Computed values

| Crystal | Space group | Case | Theory | Remark | Result |
|---|---|---|---|---|---|
| ordered Hf₀.₅Zr₀.₅O₂ | Pc, #7 | nearest-neighbor C_O–Al_Hf pair, polar orthorhombic phase, Hf and Zr in alternate (001) planes, charge +3, on the O site with 2 Hf at 2.04 to 2.13 Å and 1 Zr at 2.17 Å, atom: Al with 4 O at 1.80 to 1.93 Å, 1 C at 1.96 Å, 1 Hf at 2.89 Å and 1 Zr at 2.91 Å, part of the defect | DFT-r2SCAN | - | ground-state partial charge on aluminum from Bader analysis 2.47 e |
| the reaction SiHCl3* → SiHCl2* + Cl* on Si-terminated TiSi(210) (axes b < c < a) | - | - | optB88-vdW//rev-vdW-DF2 | the same calculation in rev-vdW-DF2 missed its lab check; the barrier may be too low, as DFT didn't follow the whole path | transition-state energy relative to the adsorbed reactant 0.16 eV; transition-state energy relative to the gas-phase reactant -1.24 eV |
| gas-phase dissociative electron attachment e⁻ + Y(EtCp)2 → Y(EtCp)⁻ + EtCp | - | - | B2GP-PLYP-D3(BJ)//ωB97X-D3(BJ) | not checked against measurements; spin-contaminated | thermochemical threshold at 0 K 3.95 eV |
| (101) face of alpha-cristobalite (SiO₂) bearing 4.9 silicon-bonded CH₃ groups per square nanometer | - | O atom (in O3; bonded to O, and to Si of the surface) of reacted O3 (turned into CH3O3 (with CH3 from the slab, on Si)), adsorbed at a surface density of 0.61 × 10¹⁴ per cm² | r2SCAN ΔSCF on r2SCAN+rVV10 geometries | its lab check passed, but had no case like this; other products may be lower; less sure, as electrons probably drifted into a level that the hole pulls down | O 1s core-electron binding energy (CEBE) from the adsorbate-free substrate's vacuum level on a scale anchored to one measured line 537.88 eV; ΔEB(O 1s) relative to the substrate line 1.06 eV; final-state (screening) contribution to the O 1s binding energy shift from the substrate line -0.56 eV |
| clean Ge(001)-2×1 | - | reaction AsH3(g) → AsH2* + H* (dissociative adsorption) at neighbouring atoms of two dimers in one row (bare Ge and bare Ge), 2.56 nm² cell | transition-state theory on HSE06-D3(BJ)//r2SCAN+rVV10 | r2SCAN+rVV10 missed its lab check on barriers | log10 k_ads→TS (k in s⁻¹) at 300 °C 8.4; log10 k_ads→TS (k in s⁻¹) at 400 °C 9.0; log10 k_ads→TS (k in s⁻¹) at 500 °C 9.4 |
| a-Si₃N₄ with an areal density of 4.3 per nm² for NH₂ and 4.3 per nm² for NH | - | tetraisopropoxohafnium adsorbed on a full inhibitor layer of acetic acid (bound by AcOH + NH2* → C2H3O2* + NH3; 4.3 per nm²), less one molecule per cell,, surface cell area 1.16 nm² | r2SCAN+rVV10 | crowded by its periodic images; one patch of a glass that a learned potential made; the slab has a lower form | shortest Hf–O distance between the molecule and an inhibitor (Hf in the molecule, O in the inhibitor) 2.33 angstrom; z(Hf, precursor) − z(top heavy atom, undisturbed layer) 0.8 angstrom; Q_Bader(adsorbate) 0.00 e |
| a-SiOₓ (x = 1.75, Si₄₀O₇₀ model) | - | reaction Si-O + H2O → Si-OH + H-O of one molecule with one Si-O bond, at one 1.64 Å bond picked for a low transition state and for a low product, with the attacked Si bonded to 3 O and 1 Si, and the leaving O to 2 Si at an angle of 139° to the bond | r2SCAN+rVV10 | barely checked against measurements; the glass is a bond-switching model; probably about 0.2 eV too low, to judge by coupled cluster on molecules | transition-state energy relative to the gas-phase molecule and pristine glass 0.40 eV; reaction barrier measured from the molecule's most stable state beside the bond 0.83 eV |
| ZrN | Fm3̄m, #225 | point defect Mo_Zr, chemical-potential range limited by precipitation of the pure elements or by vacancies forming spontaneously, without other compounds as competing phases | DFT-r2SCAN | not checked against measurements | Mo impurity formation energy in the Zr-rich limit, referenced to bulk Mo 2.81 eV; Mo impurity formation energy in the N-rich limit, referenced to bulk Mo 0.59 eV |
| gaseous SiH2(CO) | - | name: carbonyldihydridosilicon | binary-encounter-Bethe (BEB) theory on Hartree-Fock orbitals with an ωB97M-V threshold | not checked against measurements | peak electron-impact TICS 6.87 Å²; electron impact energy at maximum σ_ion 67 eV |
| a single Pd adatom on Si(111), with one H on each top Si atom | - | - | rev-vdW-DF2 | the same calculation in r2SCAN+rVV10 missed its lab check on metal adatoms; it lies within the top layers, so is no ordinary adatom | energy of adsorption from the free atom (negative for stable adsorption) -3.032 eV |
| a-MoO₃ with 4.1 OH/nm² (Mo native oxide model) | - | HfCl4 adsorbed on a full inhibitor layer of acetic acid (bound by AcOH + OH* → C2H3O2* + H2O; 4.1 per nm²), less one molecule per cell,, surface cell area 1.46 nm² | transition-state theory on optB88-vdW//r2SCAN+rVV10 | not checked against measurements; a better pose may have been missed; a structure isn't fully relaxed; one patch of a glass that a learned potential made; the reference layer relaxed to a lower form; with estimated vibrations | Ea(molecular desorption, 250 °C) in the Arrhenius rate law 1.06 eV; log10[k_des,mol (s⁻¹)] at 150 °C 5.1; log10[k_des,mol (s⁻¹)] at 250 °C 7.6; log10[k_des,mol (s⁻¹)] at 350 °C 9.2 |
| hydrogenated amorphous silicon carbonitride (SiCN:H) with 21% H (modelled as Si46N32C26H28) | - | reaction Si-C + NH3 → Si-NH2 + H-C of one molecule with one Si-C bond, at one 1.96 Å bond picked for a low transition state, with the attacked Si bonded to 1 H and 3 C, and the leaving C to 4 Si at angles of 87°, 99° and 117° to the bond, before the molecule comes | r2SCAN+rVV10 | the glass is a bond-switching model | net charge on the attacked Si by Bader partitioning 2.72 e; QTAIM charge of the leaving C atom -2.71 e |
| wurtzite AlN with Zn on 8.33% of the cation sites and Ti on 8.33% of the cation sites | - | (0001) film at -1% biaxial strain, one quasi-random Al40Zn4Ti4N48 cell | r2SCAN+rVV10 | - | Bader charge of Al (average) 2.50 e; Bader charge of Zn (average) 1.10 e; Bader charge of Ti (average) 2.04 e; Bader charge of N (average) -2.35 e |
| elementary step SiH₂Cl₂* → SiH₂Cl* + Cl* on the Ru/Si-terminated (110) surface of RuSi in the CsCl structure type | - | - | harmonic transition-state theory on optB88-vdW//rev-vdW-DF2 | the same calculation in rev-vdW-DF2 missed its lab check on barriers; it probably has a faster way to split | log10 of the forward rate coefficient in s⁻¹ at 200 °C 3.6; log10 of the forward rate coefficient in s⁻¹ at 300 °C 5.2; log10 of the forward rate coefficient in s⁻¹ at 400 °C 6.3; 300 °C reverse rate constant per site at unit coverages, log10(k/s⁻¹) 6.9; log10 of the fraction of gas-phase collisions with the surface that lead to reaction at 300 °C 0.0 |
| amorphous indium gallium oxide (In:Ga = 1:2) with self-trapped holes forming a peroxide defect of charge +2 | - | charge +2, as a peroxide ion, with O bonded to Ga at 2.06 Å, In at 2.36 Å, In at 2.46 Å, and O bonded to In at 2.26 Å, In at 2.32 Å | DFT-r2SCAN | a learned potential made the glass | oxygen–oxygen bond length 1.498 angstrom; harmonic wavenumber of the highest localised defect vibration (host immobilised) 846 cm⁻¹; avg. Bader charge per atom of that O -0.72 e |
| wurtzite GaN co-doped with Li (12.5% of cation sites) and Zr (25% of cation sites) | - | relaxed lattice parameters and positions (zero stress), one Ga₃₀Zr₁₂Li₆N₄₈ SQS, no configurational averaging | r2SCAN+rVV10 | - | effective coordination number around Ga 3.9; average first-shell bond length of Ga 1.958 angstrom; effective coordination number around Li 3.8; average first-shell bond length of Li 2.087 angstrom; effective coordination number around Zr 4.0; average first-shell bond length of Zr 2.065 angstrom |
| thermal ALD of Ni2Si on Ni-terminated δ-Ni2Si(100) (axes b < a < c) from Ni(EtCp)2, then SiCl4, then H2 | - | doses: 10 Pa for 2 s then 100 Pa for 10 s then 100 Pa for 10 s, with 5 s purges | a mean-field microkinetic model on rev-vdW-DF2 (worse than guessing on published processes) | this model missed its lab check; growth from the precursor alone may be false; the model has no sink for the precursor's carbon, so any that stays limits growth; self-limited growth; not yet steady | net growth per cycle of nickel at a deposition temperature of 100 °C 0.16 atoms/nm²; net growth per cycle of silicon at a deposition temperature of 100 °C 0.081 atoms/nm² |
| pair of neutral Si and Kr atoms in vacuum | - | lowest electronic state found, head-on collision, vs. center-of-mass energy | scalar-relativistic Hartree-Fock | not checked against measurements | classical turning point at 1 eV 2.352 angstrom; classical turning point at 3 eV 1.996 angstrom; classical turning point at 10 eV 1.645 angstrom; classical turning point at 30 eV 1.349 angstrom; classical turning point at 100 eV 1.023 angstrom; classical turning point at 300 eV 0.738 angstrom |
| pair of neutral Ni and Mo atoms in vacuum | - | lowest electronic state found, head-on collision, vs. center-of-mass energy | scalar-relativistic MP2 | not checked against measurements; far from CCSD(T), as second order isn't enough | classical turning point at 10 eV 1.406 angstrom |
| gaseous RuCpI(CO)2 | - | - | PBE0-D3(BJ) | - | minimum Ru-C distance from the central atom to a ligand 1.871 angstrom; maximum Ru-C distance between the central atom and its ligands 2.261 angstrom; d_Ru-I (central atom-ligand bond) 2.690 angstrom; partial charge on the central Ru from IAO population analysis 0.59 e; atoms-in-molecules (AIM) charge of the central Ru atom 0.74 e |
| Ge–O bond cleavage in GeCl₂(OH)-OGeH₃ (a cluster model of GeO₂) by OH⁻ in aqueous solution | - | extra explicit waters: 3, etchant: 1 M, mechanism: associative | PBE0-D3(BJ)/SMD//B3LYP-D4 | this method missed its lab check | G(reactant complex) − G(separated reactants) at 25 °C -23.1 kJ/mol; first transition-state Gibbs energy referenced to infinitely separated reactants (germanium–oxygen bond formation and 2 hydrogen transfers, 25 °C) 15.7 kJ/mol; relative Gibbs energy of intermediate 1 (adduct, 25 °C, separated reactants = 0) -54.8 kJ/mol; ΔG of TS2 vs. separated reactants (Ge–O formation, 25 °C) -15.7 kJ/mol; ΔG(IM2) relative to isolated reactants (adduct, T = 25 °C) -21.6 kJ/mol; Gibbs free energy of TS3 (3 H transfers) relative to the separated reactants at 25 °C 0.5 kJ/mol |
| the gas-phase dissociative ionization e⁻ + GaMe(OH)2 → GaMe(OH)⁺ + OH + 2 e⁻ | - | - | PBE0-D3(BJ)//ωB97X-D3(BJ) | not checked against measurements | thermochemical threshold at 0 K 11.04 eV |
| substitutional F at the O site in a-InGaZnO with In:Ga:Zn = 2:2:1 | - | EF = CBM, chemical-potential references ½F₂, ½O₂ | HSE06 (relaxed in HSE06) | a learned potential made the glass; not checked against measurements; some sites trap no further electrons | standard deviation of the formation energy over sites, charge state +1 0.26 eV |
| gaseous B(O)Me | - | name: methyloxoboron | binary-encounter-Bethe (BEB) theory on Hartree-Fock orbitals with an ωB97M-V threshold | not checked against measurements | electron-impact TICS at 200 eV 4.64 Å²; electron-impact TICS at 500 eV 2.81 Å²; electron-impact TICS at 1000 eV 1.72 Å² |